MnTiSrBaSe₆ (P3m1, No. 156)
functional: HSE06 hybrid DFT
D(E) averaged from about 0.4 eV below to about 0.4 eV above E_F: 0.216 states/eV per atom
spin polarisation of the electronic states near the Fermi level: 49.17 %
highest spin magnetic moment among all atomic sites: 3.547 μB

AgPt₃Sr₂Ge₄ (C222, No. 21)
functional: r2SCAN meta-GGA
D(E) averaged from about 0.4 eV below to about 0.4 eV above E_F: 0.427 states/eV per atom

AlNi₃Nb₂ (P6₃/mmc, No. 194)
functional: DFT (PBEsol)
D(E) averaged from about 0.4 eV below to about 0.4 eV above E_F: 1.268 states/eV per atom
G_H: 99.68 GPa
Young's modulus E in the Hill approximation: 257.5 GPa
single-crystal elastic constant C11: 357.2 GPa
single-crystal elastic constant C12: 131.6 GPa
single-crystal elastic constant C13: 125.5 GPa

SnRh₃ (Pm3̄m, No. 221), Zn incorporated on the Sn sublattice (Zn_Sn), 25% Zn
functional: r2SCAN meta-GGA
D(E) averaged from about 0.4 eV below to about 0.4 eV above E_F: 1.027 states/eV per atom

BiPd₄Pt (C2/m, No. 12), Pb incorporated on the Bi sublattice (Pb_Bi), 1 in 6
functional: HSE06 hybrid DFT
D(E) averaged from about 0.4 eV below to about 0.4 eV above E_F: 0.506 states/eV per atom

Al₅Cu₃Ir₂ (C2/m, No. 12), Ag incorporated on the Cu sublattice (Ag_Cu) (10-fold site), 1 in 12
functional: r2SCAN meta-GGA
D(E) averaged from about 0.4 eV below to about 0.4 eV above E_F: 0.302 states/eV per atom

In₅Rh (I4/mcm, No. 140), neutral native Rh interstitial (Rhᵢ), 24-atom cell
functional: r2SCAN meta-GGA
D(E) averaged from about 0.4 eV below to about 0.4 eV above E_F: 0.349 states/eV per atom

MgZr6Bi2 (P31m)
functional: DFT (PBEsol)
D(E) averaged from about 0.4 eV below to about 0.4 eV above E_F: 0.826 states/eV per atom

NiPd₂Fe₄Mn (P4/mmm, No. 123)
functional: TASK
D(E) averaged from about 0.4 eV below to about 0.4 eV above E_F: 0.573 states/eV per atom
spin polarisation of the electronic states near the Fermi level: -57.83 %
highest spin magnetic moment among all atomic sites: 3.537 μB

Ga₅Mg (R32, No. 155), neutral Ga monovacancy (V_Ga) (next to 10 Ga and 2 Mg), 24-atom cell
functional: WC
D(E) averaged from about 0.4 eV below to about 0.4 eV above E_F: 0.382 states/eV per atom

AgCu2I4 (I-4), neutral Ag-on-Cu antisite (site 1 of 2), 35-atom cell
functional: GFN1-xTB (tight binding)
D(E) averaged from about 0.4 eV below to about 0.4 eV above E_F: 1.347 states/eV per atom

AuPd₁₄Sc (P4/mmm, No. 123)
functional: DFT-LDA
D(E) averaged from about 0.4 eV below to about 0.4 eV above E_F: 1.374 states/eV per atom

Pd₃MgSr₂Ge₄ (P4̄m2, No. 115), neutral Ge monovacancy (V_Ge) (site 1 of 3), 30-atom cell
functional: r2SCAN meta-GGA
D(E) averaged from about 0.4 eV below to about 0.4 eV above E_F: 0.477 states/eV per atom

Pt₇HfCa₂P₃ (I4̄m2, No. 119), neutral Pt monovacancy (V_Pt) (site 4 of 4), 26-atom cell
functional: r²SCAN+SOC
D(E) averaged from about 0.4 eV below to about 0.4 eV above E_F: 0.319 states/eV per atom

C15 Ir₂Sc (Fd3̄m, No. 227), Lu incorporated on the Sc sublattice (Lu_Sc), 1 in 8
functional: vdW-DF
D(E) averaged from about 0.4 eV below to about 0.4 eV above E_F: 0.774 states/eV per atom

InCuNiHf (P3̄m1, No. 164), neutral Hf-on-Cu antisite defect (Hf_Cu), 32-atom cell
functional: r2SCAN meta-GGA
D(E) averaged from about 0.4 eV below to about 0.4 eV above E_F: 0.512 states/eV per atom

AlZn₇Ba₂ (P4̄m2, No. 115), Au incorporated on the Zn sublattice (Au_Zn) (site 4 of 5), 7.14% Au
functional: HSE06 hybrid DFT
D(E) averaged from about 0.4 eV below to about 0.4 eV above E_F: 0.532 states/eV per atom

AgAu₆Mg (P6̄m2, No. 187), neutral interstitial H (Hᵢ), 24-atom cell
functional: r²SCAN+SOC
D(E) averaged from about 0.4 eV below to about 0.4 eV above E_F: 0.292 states/eV per atom

Pd₆NbMg (P4/mmm, No. 123), neutral Mg monovacancy (V_Mg), 32-atom cell
functional: HISS
D(E) averaged from about 0.4 eV below to about 0.4 eV above E_F: 0.317 states/eV per atom

Ce₄TeSe₃Cl₄ (I4mm, No. 107)
functional: DFT (PBEsol)
D(E) averaged from about 0.4 eV below to about 0.4 eV above E_F: 2.458 states/eV per atom
spin polarisation of the electronic states near the Fermi level: 87.61 %
highest spin magnetic moment among all atomic sites: 0.957 μB
alloy formation enthalpy from the P4/nmm parent compounds CeTeCl and CeSeCl: 19.23 meV atom⁻¹

Al₂BaSi₂ (I4/mmm, No. 139), neutral Si monovacancy (V_Si), 25-atom cell
functional: HSE06 hybrid DFT
D(E) averaged from about 0.4 eV below to about 0.4 eV above E_F: 0.273 states/eV per atom

tistarite (Ti₂O₃), F incorporated on the O sublattice (F_O), 4.17% F
functional: HSE06 hybrid DFT
D(E) averaged from about 0.4 eV below to about 0.4 eV above E_F: 0.246 states/eV per atom

La2Ir2Pt2P3 (I-4m2), Se substituting for P (5-fold site), 1 in 12
functional: HSE06 hybrid DFT
D(E) averaged from about 0.4 eV below to about 0.4 eV above E_F: 0.257 states/eV per atom

Be12W (I4/mmm), neutral H interstitial, 52-atom cell
functional: HSE06 hybrid DFT
D(E) averaged from about 0.4 eV below to about 0.4 eV above E_F: 0.132 states/eV per atom

L12 Pt₃Ti (Pm3̄m, No. 221), As incorporated on the Pt sublattice (As_Pt), 1 in 24
functional: r2SCAN meta-GGA
D(E) averaged from about 0.4 eV below to about 0.4 eV above E_F: 0.803 states/eV per atom

Al₂ZnCu₄Ti (P4/mmm, No. 123), Li incorporated on the Zn sublattice (Li_Zn), 1 in 4
functional: DFT (PBEsol)
D(E) averaged from about 0.4 eV below to about 0.4 eV above E_F: 0.387 states/eV per atom

Ga₄InAu₃Ca₂ (P4̄m2, No. 115), Zn incorporated on the In sublattice (Zn_In), 1 in 4
functional: HSE06 hybrid DFT
D(E) averaged from about 0.4 eV below to about 0.4 eV above E_F: 0.337 states/eV per atom

Zn₂NbHf (P4/mmm, No. 123), neutral Zn monovacancy (V_Zn), 32-atom cell
functional: HSE06 hybrid DFT
D(E) averaged from about 0.4 eV below to about 0.4 eV above E_F: 0.478 states/eV per atom

Co₆MgSbAs₃ (P6̄m2, No. 187), neutral Mg-on-Co antisite defect (Mg_Co) (4-fold site), 33-atom cell
functional: r2SCAN meta-GGA
D(E) averaged from about 0.4 eV below to about 0.4 eV above E_F: 0.500 states/eV per atom
spin polarisation of the electronic states near the Fermi level: -4.21 %
total magnetization of the cell: 13.83 μB
highest spin magnetic moment among all atomic sites: 1.329 μB

Al (P4₁32, No. 213)
functional: mBEEF
D(E) averaged from about 0.4 eV below to about 0.4 eV above E_F: 0.378 states/eV per atom

SnC (R3̄m, No. 166), Sb incorporated on the Sn sublattice (Sb_Sn), 1 in 14
functional: BLYP
D(E) averaged from about 0.4 eV below to about 0.4 eV above E_F: 0.224 states/eV per atom

MoP₂ (Cmc2₁, No. 36), In incorporated on the Mo sublattice (In_Mo), 25% In
functional: r2SCAN meta-GGA
D(E) averaged from about 0.4 eV below to about 0.4 eV above E_F: 0.284 states/eV per atom